AuSeBr (Pnma); r2SCAN+rVV10; elastic constant (C44) 16.1 GPa; elastic constant (C55) 9.1 GPa; elastic constant (C66) 10.6 GPa
BiB<sub>4</sub>O<sub>9</sub>H<sub>3</sub> (P-1); r2SCAN+rVV10; elastic constant (C11) 128 GPa; elastic constant (C12) 29.6 GPa; elastic constant (C13) 23.5 GPa; elastic constant (C22) 82.6 GPa; elastic constant (C23) 32.8 GPa; elastic constant (C33) 84.6 GPa
FeAgP<sub>2</sub>O<sub>7</sub> (P2<sub>1</sub>/c); r2SCAN+U; elastic constant (C11) 182 GPa; elastic constant (C12) 67.7 GPa; elastic constant (C13) 74.6 GPa; elastic constant (C22) 110 GPa; elastic constant (C23) 67.4 GPa; elastic constant (C33) 163 GPa
Ca8MgRh2 (C2/m); DFT (r2SCAN) (remark: elastically unstable); elastic constant (C44) 10.0 GPa; elastic constant (C55) 18.7 GPa; elastic constant (C66) -1.5 GPa; elastic constant (C15) -4.2 GPa; elastic constant (C25) -4.1 GPa; elastic constant (C35) 0.3 GPa
BiSnLa<sub>4</sub>Se<sub>2</sub> (P2/m); r2SCAN+rVV10; elastic constant (C44) 48.9 GPa; elastic constant (C55) 48.9 GPa; elastic constant (C66) 36.9 GPa; elastic constant (C15) -22.5 GPa; elastic constant (C25) 18.5 GPa; elastic constant (C35) 1.1 GPa
Ti<sub>2</sub>Ge<sub>3</sub> (Cmce); DFT (r2SCAN); elastic constant (C44) 56.7 GPa; elastic constant (C55) 66.2 GPa; elastic constant (C66) 48.7 GPa
C16H15AgN4O3S (P-1); r2SCAN+rVV10; elastic constant (C45) 2.8 GPa; elastic constant (C46) 0.9 GPa; elastic constant (C56) 0.5 GPa
IrPtSr<sub>2</sub>N<sub>2</sub> (Pmmm); DFT (r2SCAN); elastic constant (C44) 37.2 GPa; elastic constant (C55) 32.8 GPa; elastic constant (C66) 27.0 GPa
AuPd<sub>6</sub>V<sub>2</sub> (C2/m); DFT (r2SCAN); elastic constant (C44) 104 GPa; elastic constant (C55) 63.9 GPa; elastic constant (C66) 97.8 GPa; elastic constant (C15) 17.9 GPa; elastic constant (C25) 4.3 GPa; elastic constant (C35) -26.2 GPa
C3H10Br3HgN (P21/c); r2SCAN+rVV10; elastic constant (C44) 5.7 GPa; elastic constant (C55) 4.6 GPa; elastic constant (C66) 5.7 GPa; elastic constant (C15) 1.2 GPa; elastic constant (C25) 1.3 GPa; elastic constant (C35) 2.2 GPa
Sc<sub>7</sub>NiCl<sub>12</sub> (R-3); DFT (r2SCAN); elastic constant (C15) -1.8 GPa
Ba4SnSb (I41/amd); DFT (r2SCAN); elastic constant (C11) 46.5 GPa; elastic constant (C12) 11.8 GPa; elastic constant (C13) 11.6 GPa; elastic constant (C33) 46.8 GPa; elastic constant (C44) 7.5 GPa; elastic constant (C66) 7.3 GPa
PdMgAs (P4/nmm); DFT (r2SCAN); elastic constant (C11) 120 GPa; elastic constant (C12) 57.8 GPa; elastic constant (C13) 77.7 GPa; elastic constant (C33) 166 GPa; elastic constant (C44) 28.4 GPa; elastic constant (C66) 29.0 GPa
Sr3P6O6N8 (P-3); DFT (r2SCAN); elastic constant (C15) -8.0 GPa
PdSnGe (F-43m); DFT (r2SCAN); elastic constant (C11) 121 GPa; elastic constant (C12) 89.3 GPa; elastic constant (C44) 17.2 GPa
bismuth octaborate (P-1); DFT (r2SCAN); elastic constant (C24) 2.4 GPa; elastic constant (C25) 2.8 GPa; elastic constant (C26) 38.4 GPa; elastic constant (C34) 6.9 GPa; elastic constant (C35) -15.2 GPa; elastic constant (C36) 0.4 GPa